DFT results

- cubic Al$_2$Pd (Fm$\bar{3}$m), (110) top surface, current in that plane and perpendicular to [1-10], single crystal with fully diffuse surfaces: r2SCAN + a Boltzmann size-effect model (remark: not checked against measurements; its bulk resistivity comes from a calculation that missed its lab check) 295 K resistivity of a square nanowire, 5 nm × 5 nm cross-section 21.0 μΩ cm, 295 K resistivity of a square nanowire, 10 nm × 10 nm cross-section 13.8 μΩ cm, 295 K resistivity of a square nanowire, 20 nm × 20 nm cross-section 10.0 μΩ cm
- epsilon-Au$_3$In, averaged over orientations, single crystal with fully diffuse surfaces, with the a axis shorter than b: PBEsol + a Boltzmann size-effect model (remark: not checked against measurements; its bulk resistivity comes from a calculation that missed its lab check) 295 K resistivity of a square nanowire, 5 nm × 5 nm cross-section 28.2 μΩ cm, 295 K resistivity of a square nanowire, 10 nm × 10 nm cross-section 18.7 μΩ cm, 295 K resistivity of a square nanowire, 20 nm × 20 nm cross-section 13.9 μΩ cm, 295 K resistivity of a square nanowire, 50 nm × 50 nm cross-section 11.1 μΩ cm
- cubic GaLi$_2$Pt (F$\bar{4}$3m), (110) top surface, current in that plane and perpendicular to [1-10], single crystal with fully diffuse surfaces: r2SCAN + a Boltzmann size-effect model (remark: not checked against measurements; its bulk resistivity comes from a calculation that missed its lab check) 295 K resistivity of a square nanowire, 5 nm × 5 nm cross-section 29.7 μΩ cm, 295 K resistivity of a square nanowire, 10 nm × 10 nm cross-section 18.8 μΩ cm, 295 K resistivity of a square nanowire, 20 nm × 20 nm cross-section 13.4 μΩ cm
- tetragonal CaGe$_2$Ni$_2$ (I4/mmm), averaged over orientations, single crystal with fully diffuse surfaces: r2SCAN + a Boltzmann size-effect model (remark: not checked against measurements; its bulk resistivity comes from a calculation that missed its lab check) 295 K resistivity of a square nanowire, 5 nm × 5 nm cross-section 38.1 μΩ cm, 295 K resistivity of a square nanowire, 10 nm × 10 nm cross-section 28.0 μΩ cm, 295 K resistivity of a square nanowire, 20 nm × 20 nm cross-section 23.0 μΩ cm, 295 K resistivity of a square nanowire, 50 nm × 50 nm cross-section 20.1 μΩ cm
- cubic InLi$_2$Mg (Fm$\bar{3}$m), (001) top surface, current along [110], single crystal with fully diffuse surfaces: r2SCAN + a Boltzmann size-effect model (remark: not checked against measurements; its bulk resistivity comes from a calculation that missed its lab check) 295 K resistivity of a square nanowire, 5 nm × 5 nm cross-section 33.2 μΩ cm, 295 K resistivity of a square nanowire, 10 nm × 10 nm cross-section 20.8 μΩ cm, 295 K resistivity of a square nanowire, 20 nm × 20 nm cross-section 14.5 μΩ cm
- tetragonal B$_2$V$_3$ (P4/mbm), averaged over orientations, single crystal with fully diffuse surfaces: PBEsol + a Boltzmann size-effect model (remark: not checked against measurements; its bulk resistivity comes from a calculation that missed its lab check) 295 K resistivity of a square nanowire, 5 nm × 5 nm cross-section 37.3 μΩ cm, 295 K resistivity of a square nanowire, 10 nm × 10 nm cross-section 23.3 μΩ cm, 295 K resistivity of a square nanowire, 20 nm × 20 nm cross-section 16.2 μΩ cm, 295 K resistivity of a square nanowire, 50 nm × 50 nm cross-section 12.0 μΩ cm
- orthorhombic NbPd$_2$ (Immm), averaged over orientations, single crystal with fully diffuse surfaces: r2SCAN + a Boltzmann size-effect model (remark: not checked against measurements; its bulk resistivity comes from a calculation that missed its lab check) 295 K resistivity of a square nanowire, 5 nm × 5 nm cross-section 34.6 μΩ cm, 295 K resistivity of a square nanowire, 10 nm × 10 nm cross-section 24.0 μΩ cm, 295 K resistivity of a square nanowire, 20 nm × 20 nm cross-section 18.6 μΩ cm, 295 K resistivity of a square nanowire, 50 nm × 50 nm cross-section 15.5 μΩ cm
- hexagonal B$_2$Nb, averaged over orientations, single crystal with fully diffuse surfaces: r2SCAN + a Boltzmann size-effect model (remark: not checked against measurements; its bulk resistivity comes from a calculation that missed its lab check) 295 K resistivity of a square nanowire, 5 nm × 5 nm cross-section 21.6 μΩ cm, 295 K resistivity of a square nanowire, 10 nm × 10 nm cross-section 15.5 μΩ cm, 295 K resistivity of a square nanowire, 20 nm × 20 nm cross-section 12.5 μΩ cm, 295 K resistivity of a square nanowire, 50 nm × 50 nm cross-section 10.8 μΩ cm